Computed values

At the r2SCAN+rVV10 level, FrScPuSe₅ (Cmcm) shows an average volume per atom of 29.1 Å³/atom.